Compound	Space group	Theory	Result
rhombohedral Y4Rh2Cu intermetallic	R-3m	DFT (r2SCAN)	mean Bader basin volume (Y) 17.2 Å³; mean Bader basin volume (Rh) 34.6 Å³; mean Bader basin volume (Cu) 21.5 Å³
monoclinic calcium lanthanum yttrium telluride Ca3La2YTe6	C2/m	r2SCAN+rVV10	mean Bader basin volume (Ca) 14.7 Å³; mean Bader basin volume (La) 24.8 Å³; mean Bader basin volume (Y) 17.7 Å³; mean Bader basin volume (Te) 45.1 Å³
orthorhombic ScIr2Sn2 intermetallic	Pmmn	DFT (r2SCAN)	mean Bader basin volume (Sc) 10.3 Å³; mean Bader basin volume (Ir) 23.7 Å³; mean Bader basin volume (Sn) 19.4 Å³
monoclinic Ba3GeAs	P2_1/m	r2SCAN+rVV10	mean Bader basin volume (Ba) 37.4 Å³; mean Bader basin volume (Ge) 38.1 Å³; mean Bader basin volume (As) 46.7 Å³
hexagonal niobium gold indium carbide Nb4AuInC2	P-6m2	DFT (r2SCAN)	mean Bader basin volume (Nb) 13.7 Å³; mean Bader basin volume (Au) 22.8 Å³; mean Bader basin volume (In) 23.0 Å³; mean Bader basin volume (C) 11.3 Å³
Y4Nb2Zn3C3	C2/c	DFT (r2SCAN)	mean Bader basin volume (Y) 15.9 Å³; mean Bader basin volume (Nb) 15.4 Å³; mean Bader basin volume (Zn) 25.2 Å³; mean Bader basin volume (C) 16.3 Å³
Ni3CuGe2	Imma	DFT (r2SCAN)	mean Bader basin volume (Ni) 11.2 Å³; mean Bader basin volume (Cu) 11.6 Å³; mean Bader basin volume (Ge) 12.9 Å³
olivine-type NaSmGeO4	-	DFT (r2SCAN)	mean Bader basin volume (Na) 8.5 Å³; mean Bader basin volume (Sm) 16.2 Å³; mean Bader basin volume (Ge) 8.1 Å³; mean Bader basin volume (O) 17.2 Å³